formula	case	theory	remark	shortest S-Cu distance [Å]	Bader charge of the S solute [e]	expansion normal to the boundary, relative to the clean one [Å]
S at the Σ9 (111)/(-1-15)[1-10] asymmetric tilt grain boundary in fcc Cu	substituted for Cu, areal solute concentration 1.0 atoms/nm²	r2SCAN	a lower structure may exist	2.36	-0.77	0.05